Computed values

With HSE06+SOC, we obtain for GaAs0.5Sb0.5/AlAs on In0.012Al0.988As(110) a CBO (AlAs relative to GaAs0.5Sb0.5) of 0.0540 eV, a VBO (GaAs0.5Sb0.5 relative to AlAs) of 1.24 eV, a calculated band gap of GaAs0.5Sb0.5 of 0.701 eV and a calculated band gap of AlAs of 1.99 eV.
With HSE06+SOC, we obtain for the interface of In0.5Al0.3125Ga0.1875As with Al0.0625Ga0.9375As0.875Sb0.125, pseudomorphic on InP(001) a CBO (Al0.0625Ga0.9375As0.875Sb0.125 relative to In0.5Al0.3125Ga0.1875As) of -0.0293 eV, a VBO (In0.5Al0.3125Ga0.1875As relative to Al0.0625Ga0.9375As0.875Sb0.125) of -0.419 eV, a calculated band gap of In0.5Al0.3125Ga0.1875As of 1.11 eV and a calculated band gap of Al0.0625Ga0.9375As0.875Sb0.125 of 0.666 eV.
Calculations on the interface of β-Ga2O3 with β-(AlxIn1−x)2O3 (x = 0.75), pseudomorphic on β-Ga2O3(−201) with a dielectric-dependent hybrid+SOC yield a CBO (β-Al1.5In0.5O3 relative to β-Ga2O3) of 1.01 eV, a calculated band gap of β-Ga2O3 of 5.05 eV and a calculated band gap of β-Al1.5In0.5O3 of 6.11 eV.
Calculations on InAs/In0.25Al0.75As0.1875Sb0.8125 on AlAs0.25Sb0.75(001) with HSE06+SOC yield a CBO (In0.25Al0.75As0.1875Sb0.8125 relative to InAs) of 1.30 eV, a VBO (InAs relative to In0.25Al0.75As0.1875Sb0.8125) of -0.300 eV, a calculated band gap of InAs of 0.307 eV and a calculated band gap of In0.25Al0.75As0.1875Sb0.8125 of 1.31 eV.
Calculations on the interface of InxAl1−xAs (x = 0.5) with InxGa1−xSb (x = 0.0625), pseudomorphic on In0.625Al0.375As(001) with HSE06+SOC yield a CBO (In0.0625Ga0.9375Sb relative to In0.5Al0.5As) of 0.363 eV, a VBO (In0.5Al0.5As relative to In0.0625Ga0.9375Sb) of -1.09 eV, a calculated band gap of In0.5Al0.5As of 1.35 eV and a calculated band gap of In0.0625Ga0.9375Sb of 0.621 eV.
Calculations on the interface of NaNbO3 with AgNbO3, pseudomorphic on SrTiO3(001) with a dielectric-dependent hybrid+SOC (remark: this method failed a lab check: barrier for electrons) yield a CBO (AgNbO3 relative to NaNbO3) of -0.293 eV.
With HSE06+SOC, we obtain for the interface of Si with Si1−xGex (x = 0.375), pseudomorphic on Si0.75Ge0.25(001) a CBO (Si0.625Ge0.375 relative to Si) of 0.284 eV, a VBO (Si relative to Si0.625Ge0.375) of -0.269 eV, a calculated band gap of Si of 0.961 eV and a calculated band gap of Si0.625Ge0.375 of 0.976 eV.
With HSE06+SOC, we obtain for the interface of GaAs1−xSbx (x = 0.6875) with InAs, pseudomorphic on In0.875Al0.125As(001) a CBO (InAs relative to GaAs0.3125Sb0.6875) of -0.609 eV, a VBO (GaAs0.3125Sb0.6875 relative to InAs) of 0.450 eV, a calculated band gap of GaAs0.3125Sb0.6875 of 0.467 eV and a calculated band gap of InAs of 0.308 eV.